First-principles data

| crystal | space group | system | functional | median free path (heat carriers) [nm] | median speed (heat carriers) [km/s] | median lifetime (heat carriers) [ps] |
|---|---|---|---|---|---|---|
| Sr5Te4Se | I4/mmm | at 300 K | r2SCAN+rVV10 | 30 | 1.8 | 15 |